Simulation summary

Formula & System & Functional & Remark & Result \\
\hline
isolated system of one neutral fluorine atom and one neutral rhodium atom & lowest electronic state found, positive if the Rh end is positive & scalar-relativistic r2SCAN & - & dipole moment (1.1 Å apart) -2.70 D; dipole moment (1.2 Å apart) -1.69 D; dipole moment (1.3 Å apart) -0.58 D; dipole moment (1.4 Å apart) 0.53 D; dipole moment (1.5 Å apart) 1.23 D; dipole moment (1.6 Å apart) 2.15 D \\
Si(100)-(2×1) with one OH and one H coadsorbed on each dimer in a non-alternating arrangement along the row & reacted F2 (split into 2 × F (on Si)), coverage 0.85 per nm² & r2SCAN on r2SCAN+rVV10 geometries & other products may be lower & shift of the vacuum level by the adsorbate (relative to the adsorbate-free surface) 0.24 eV \\
isolated system of one neutral phosphorus atom and one neutral antimony atom & lowest electronic state found, head-on collision, by centre-of-mass energy & scalar-relativistic MP2 & not checked against measurements; less sure, as one determinant describes the pair poorly; the basis may hold a barely bound electron too tightly & distance of closest approach (at 3000 eV) 0.3812 Å \\
freestanding ZrO$_2$ membrane with (001) faces and 6 cation layers, derived from the polar oIII polymorph (Pca2_1) & polar axis c, at +3% biaxial strain, with 1 × (OH⁻ added on the positive face and H⁺ added on the negative face) per 28 Å² cell & LDA on r2SCAN+rVV10 geometries & not checked against measurements; includes the effect of the field from its faces' net charge & excess energy per surface area (mean of both faces, relative to the equally strained crystal and free H2O at 0 K) 1.204 J/m²; energy relative to the bulk monoclinic (P21/c) phase without strain and free H2O at 0 K 522.2 meV per cation \\
bare molybdenum(110) & MoO2Cl2 adsorbed on a full inhibitor layer of 1-hexyne (bound by BuCCH → C6H9* + ½ H2; 5.9 per nm²), less one molecule per cell,, 1.54 nm² cell & transition-state theory on r2SCAN+rVV10 & not checked against measurements; it binds more strongly between the inhibitors; with estimated vibrations & Arrhenius activation energy of molecular desorption (400 °C) 0.50 eV; log10 of the prefactor of molecular desorption in s⁻¹ (400 °C) 16.4; log10 of the rate constant of molecular desorption in s⁻¹ (250 °C) 11.6; log10 of the rate constant of molecular desorption in s⁻¹ (400 °C) 12.7 \\
hawleyite (cadmium sulfide) & Sb replacing S, with the pure elements as reservoirs & HSE06 & not checked against measurements & formation energy with Fermi level in mid gap 2.98 eV; most stable charge with Fermi level in mid gap 0.00 e; formation energy with Fermi level at valence band top (charge +3) 1.23 eV; formation energy with Fermi level at valence band top (charge +1) 2.16 eV; formation energy with Fermi level at valence band top (charge 0) 2.98 eV; formation energy with Fermi level at valence band top (charge -1) 4.26 eV \\
clean (111) surface of copper & Cl atom (bonded to Al, and to Cu of the surface; one of 2 alike) of intact adsorbed AlCl3, coverage 1.14 per nm² & r2SCAN ΔSCF on r2SCAN+rVV10 geometries & not checked against measurements & core-level Cl 2p3/2 binding-energy shift (relative to Cl bonded to Al in gaseous AlCl3, after adding the adsorbate-free surface's work function) -3.04 eV; initial-state part of the Cl 2p3/2 shift (relative to Cl bonded to Al in gaseous AlCl3, after adding the adsorbate-free surface's work function) -0.10 eV; final-state (screening) part of the Cl 2p3/2 shift (relative to Cl bonded to Al in gaseous AlCl3, after adding the adsorbate-free surface's work function) -2.94 eV \\
Mg-doped monoclinic ZrO$_2$ (P21/c) with Mg on 3.12% of cation sites and charge-compensating vacancies on 1.56% of O sites & clamped to the polar phase's (001) plane at -2% biaxial strain, in its own lowest orientation, one quasi-random Zr31MgO63 cell & PBEsol & not checked against measurements & calculated band gap (counting any defect levels) 3.63 eV \\